First-principles data

r²SCAN+D3(BJ)-ATM predicts that monoclinic Al2N4SnZn [Pm, #6] has a computed largest Eg near the Fermi energy of 1.253 eV and a computed HOMO-LUMO gap of 1.253 eV.
HSE12 predicts that Cr on the B site (Cr(B)) in zinc-blende AsB (1 in 27) has a computed largest Eg near the Fermi energy of 0.376 eV, a computed HOMO-LUMO gap of 0.000 eV, a cell spin magnetic moment of 3 Bohr magnetons and a largest atomic spin magnetic moment of 3.334 Bohr magnetons. In the lab, undoped AsB (zincblende, F-43m) shows a band gap of 1.82 eV.
PBEsol gives Re substituting for Sn in La2Sn2O7 [Fd-3m] (1 in 8) (remark: doubtful) a computed largest Eg near the Fermi energy of 1.900 eV. In experiments on undoped La2Sn2O7 (pyrochlore, Fd-3m), the band gap is 4.5 eV.
DD-r²SCANH gives hexagonal CdS a computed largest Eg near the Fermi energy of 2.769 eV and a computed HOMO-LUMO gap of 2.769 eV. Measurements on it find a band gap of 2.4 eV (greenockite).
HSE06 predicts that N on the O site (N(O)) (site 4 of 4) in triclinic FO4RbS [P-1, #2] (1 in 16) (remark: doubtful) has a computed largest Eg near the Fermi energy of 3.994 eV.
RS-DDH predicts that neutral antisite As on the P sublattice (As(P)) (site 4 of 7) in triclinic AsGa8P7 [P1, #1] (32-atom cell) has a computed largest Eg near the Fermi energy of 2.045 eV and a computed HOMO-LUMO gap of 2.045 eV.
r²SCAN+D3(BJ)-ATM gives a neutral S vacancy (2-fold site) in Al2S3 [I41md] (40-atom cell) a computed largest Eg near the Fermi energy of 3.272 eV and a computed HOMO-LUMO gap of 3.272 eV. Experimentally, undoped Al2S3 (wurtzite) has a band gap of 4.1 eV (298 K).
DD-r²SCANH predicts that a neutral As-on-Cu antisite in K4Cu2AsSb [Amm2] (32-atom cell) has a computed largest Eg near the Fermi energy of 1.444 eV and a computed HOMO-LUMO gap of 1.444 eV.
N12 predicts that P on the S site (P(S)) (site 3 of 5) in a sheet of Hf3S10Ti2 (1 in 20) has a computed largest Eg near the Fermi energy of 0.542 eV and a computed HOMO-LUMO gap of 0.000 eV.
HSE06 predicts that a neutral Li vacancy in NaLi2AcP2 [P-3m1] (54-atom cell) has a computed largest Eg near the Fermi energy of 1.525 eV and a computed HOMO-LUMO gap of 0.000 eV.
DSH predicts that a neutral B-site vacancy (V(B)) in rhombohedral B2GeMgO6 [R-3, #148] (40-atom cell) (remark: doubtful) has a computed largest Eg near the Fermi energy of 5.560 eV.
PBEsol predicts that monoclinic O9Pb3TiZr2 [Cm, #8] has a computed largest Eg near the Fermi energy of 2.642 eV and a computed HOMO-LUMO gap of 2.642 eV.